Simulation summary

tetragonal Ti3P (space group No. 86); DFT-r2SCAN; bulk modulus B 150 GPa
cubic V2MnFe (space group No. 225), spin polarisation off; DFT-r2SCAN; enthalpy of formation -0.02 eV per atom
BaHBr(001) covered by NaI(100); r2SCAN+rVV10; ideal work of separation 0.463 J m-2; minimum atom–atom distance between film and substrate 2.87 Å; interfacial dipole -0.709 eV
Bi2S3(100) covered by MoO3(100); r2SCAN+rVV10; ideal work of separation 0.214 J m-2; minimum atom–atom distance between film and substrate 2.85 Å; interfacial dipole 0.555 eV
Fm-3m LiBr(100) on P4/nmm Bi2OS2(001), fit 2; r2SCAN+rVV10; ideal work of separation 0.254 J m-2; minimum atom–atom distance between film and substrate 2.81 Å; interfacial dipole 0.0114 eV
orthorhombic perovskite BaTiO3(010) covered by NaCl(100), fit 2; r2SCAN+rVV10; ideal work of separation 0.526 J m-2; minimum atom–atom distance between film and substrate 2.27 Å; interfacial dipole -0.0172 eV
AlGaN2(100) [wurtzite (11-20)] covered by Si(110), fit 2; r2SCAN+rVV10; ideal work of separation 2.24 J m-2; minimum atom–atom distance between film and substrate 1.80 Å; interfacial dipole 1.02 eV
tetragonal NiZnAl2 (space group No. 136); DFT-PBEsol; bulk modulus B 114 GPa